Simulation summary

When a singly coordinated O bonded to one Si near the a-SiO₂/monolayer MoS₂ interface (1.6 Å into the amorphous SiO2 from interface 1, total charge 0, reaction: O-H + H′2 → O-H′ + HH′) is calculated with HISS (remark: one path at one site in one model; the same calculation in HSE06 missed its lab check), the activation barrier in the forward direction is 2.32 eV, the energy of the transition state relative to the final state is 2.31 eV and the reaction energy (negative = exothermic) is 0.00 eV.

We ran r²SCAN+rVV10 on the removal of one surface atom as InI3(g) on InP (110) surface, bare before adsorption, with 2.7 × 10¹⁴ I atoms/cm² adsorbed (1.47 nm² surface cell) (remark: not checked against measurements; a rebuilt layer, which a real surface needn't reach; an upper bound) and found that its energy of removal at the most favourable site found, using surface ligands where any are needed is 5.12 eV.

When S substituted for Si at the coincidence heterointerface between (110)-oriented tetragonal MoSi₂ and (0001)-oriented β-Si₃N₄ (area per solute 0.53 nm², supercell with 3:1 surface cells, rotation angle 29.9°, in-plane strains in Si₃N₄ of 3.1% and 2.8%) is calculated with DFT (PBEsol) (remark: not checked against measurements; an idealized interface, with no sites tried inside the Si3N4), the segregation energy at the most stable site, relative to a substitutional site in bulk MoSi₂ (negative = favorable segregation) is -1.81 eV.

When gaseous TiClI (name: chloroiodotitanium) is calculated with binary-encounter-Bethe (BEB) theory on Hartree-Fock orbitals with an ωB97M-V threshold (remark: not checked against measurements), the total cross section for ionization by electron impact at 70 eV is 11.9 Å² and the total cross section for ionization by electron impact at 100 eV is 11.1 Å².

We ran LAK on r²SCAN geometries on an O atom (bonded to 2 In and 1 Ga; 3.76 Å from the defect) (the lower in coupling of 2 such) at interstitial H (charge +1; as a hydroxyl; nearest metals Ga at 2.2 Å, Ga at 2.4 Å, Ga at 2.5 Å, In at 2.9 Å and Ga at 3.3 Å) in non-crystalline In-Ga oxide of metal composition In:Ga = 1:2 (remark: such values missed their lab check; a learned potential made the glass) and found that its nuclear quadrupole coupling constant C_Q of ¹⁷O is 4.43 MHz.

We ran PBEsol on HSE06 geometries on a lanthanum-on-hafnium substitution next to an aluminum-on-hafnium substitution in m-hafnium oxide (charge -1, spin 1/2, about C1 symmetry, nucleus: La with 8 O at 2.23 to 3.26 Å, part of the defect, 2.47 Å from the atom with the most spin) (remark: this charge is never the stable one; the isotropic part lacks core polarization) and found that its A_iso(¹³⁹La) is 83.3 MHz and its b(¹³⁹La) (A∥ = a_iso + 2b) is 23.4 MHz.

We ran r²SCAN+rVV10 on SnS-type SiGeSe₂ monolayer, SiSe side up and GeSe side down (diagonal polar variant, own equilibrium lattice constants) (remark: not checked against measurements; the gap closes away from the polar form, so it's sensitive to the k-mesh) and found that its energy measured from that of the polar phase is 131.67 meV per 4-atom cell.

When a Zn atom (bonded to 5 O; to 4 O without the defect; 3.50 Å from the defect) at an O vacancy holding one H (charge -1; as H on metal; the missing O was bonded to 1 Ga and 3 Zn; nearest metals Ga at 1.8 Å, Zn at 2.1 Å, Zn at 2.2 Å, Zn at 2.8 Å and Zn at 3.2 Å) in non-crystalline Ga-Zn oxide of metal composition Ga:Zn = 1:2 is calculated with r2SCAN meta-GGA (remark: such values missed their lab check; a learned potential made the glass; metals trap two of the electrons, and in HSE06 such forms are almost never as stable as charge +1), the ⁶⁷Zn quadrupolar coupling constant C_Q is -17.5 MHz and the electric field gradient asymmetry parameter is 0.20.

When 1L AgLaP₂Se₆ (CuInP₂S₆ prototype) (whole-cell coherent switching, frozen lattice) is calculated with r2SCAN meta-GGA (remark: not checked against measurements), the ΔE_sw is 94.00 meV per 10-atom cell.

When the second intermediate (INT2) in Si-N bond cleavage by H₂F₃⁻(aq) in silicon nitride represented by the cluster Si(NH₂)₂(OH)-N(SiH₃)₂ (3 further explicit waters, etchant at 1 mol/L, associative path; at this point: adduct) is calculated with ωB97M-V/SMD//B3LYP-D4, the WBI of the Si–N bond to the leaving group is 0.69, the IAO partial charge of the central Si is 1.83 e, the q_IAO(leaving N) is -1.34 e and the Si-F Wiberg bond order (new bond) is 0.58.

When the metal atom (of those within 4 Å) whose 1s level changes most at an O vacancy (charge +2) in a-InGaZnO (In:Ga:Zn = 2:1:3) is calculated with HSE06 ΔSCF on r²SCAN geometries (remark: not checked against measurements; a learned potential made the glass; some sites include a lasting rearrangement of the glass), the In 3d XPS BE shift variability between sites where the probed atom is In (1 SD, n = 13) is 0.39 eV and the Zn 2p XPS BE shift variability between sites where the probed atom is Zn (1 SD, n = 17) is 0.45 eV.

We ran DD-PBE0 on HSE06 geometries on a technetium-on-aluminum substitution in α-alumina [R3̄c] (charge -1, spin 1/2, about C3 symmetry, nucleus: Al with 6 O at 1.81 to 1.99 Å, 3.52 Å from the atom with the most spin, mean of 3 alike) and found that its quadrupole coupling constant C_Q(²⁷Al) is -4.53 MHz and its Voronoi atomic spin population ρ is 0.000 electrons.

When an O atom (bonded to 1 In, 1 Ga and 1 Zn at 1.91 to 2.09 Å) in a-InGaZnO (In:Ga:Zn = 3:2:1) (quenched structure 5, no defects) is calculated with LAK on r²SCAN geometries (remark: such values missed their lab check; a learned potential made the glass), the nuclear quadrupole coupling constant C_Q of ¹⁷O is 3.37 MHz.

When an O atom (neighbours Zn at 1.99 Å (which has 3 O), In at 2.13 Å (5 O), In at 2.25 Å (6 O), In at 2.41 Å (5 O); 2.51 Å from the defect) at an O vacancy (charge 0; the missing O was bonded to 2 In and 2 Zn; nearest metals Zn at 1.6 Å, Zn at 1.7 Å, In at 2.0 Å, In at 2.3 Å and Ga at 3.3 Å) in amorphous In-Ga-Zn oxide (In:Ga:Zn = 5:1:3) is calculated with r²SCAN with half a core hole (remark: such values missed their lab check; a learned potential made the glass; the structure isn't a minimum in HSE06), the O K-edge XANES onset shift (same atom, with defect minus without) is -0.72 eV and the ΔE_centroid (O K-edge XAS, relative to the same atom without the defect) is -0.33 eV.

When the CoSi₂(110) slab with one Nb atom substituted at the Co site 1.9 Å below its Co/Si-terminated surface (off-site relaxation of Nb) is calculated with rev-vdW-DF2, the vertical position of Nb above the clean surface's outermost atoms is -0.87 Å, the Nb displacement from the ideal lattice site is 1.06 Å, the Nb–Si NN distance is 2.60 Å, the Nb Bader charge is 0.81 e and the maximum host-atom displacement is 1.11 Å.

We ran harmonic transition-state theory on rev-vdW-DF2 on the surface reaction HCOOH(ads) → COOH(ads) + H(ads) on Ir(211) precovered with 1.6 ethylcyclopentadienyl groups per nm² (surface cell area 1.82 nm²) (remark: this method missed its lab check on clean surfaces' barriers) and found that its decadic logarithm of the forward rate coefficient in s⁻¹ at 200 °C is 9.6, its decadic logarithm of the forward rate coefficient in s⁻¹ at 300 °C is 10.1, its decadic logarithm of the forward rate coefficient in s⁻¹ at 400 °C is 10.5 and its log10(k_rev/s⁻¹) at 300 °C, per site at unit coverages is 0.6.